Calculated properties

GGA-PBEsol run on KTbS2 (potassium terbium sulfide) in R-3m, rhombohedral, (11-20) face, 8.0 Å film finished: EA = 3.49 eV
DFT-LDA run on (100)-oriented Ba2OHI surface in C2/m, monoclinic, 6.1 Å film finished: EA = 2.24 eV
GGA-PBEsol run on BeZnS2 (beryllium zinc sulfide) in I-42d, tetragonal, (110) face, 7.2 Å film finished: EA = 3.25 eV
r2SCAN meta-GGA run on (11-20)-oriented InAsF6 surface in R-3, rhombohedral, 3.8 Å film finished: EA = 3.26 eV
rev-vdW-DF2 run on Sr2Cu2HfSe5 (strontium copper hafnium selenide) in C2/m, monoclinic, (010) face, 8.0 Å film finished: EA = 3.45 eV
HSE06 hybrid DFT run on (11-20)-oriented In4AlN2As3 surface in R3m, rhombohedral, 3.9 Å film finished: EA = 3.28 eV
r2SCAN+D3(BJ) run on MgZn2N2 in P-3m1, (11-20) surface, 6.6 Å film finished: EA = 3.57 eV
HSEsol+SOC run on (010)-oriented In3Al2As4Sb surface in Imm2, orthorhombic, 4.3 Å film finished: EA = 3.49 eV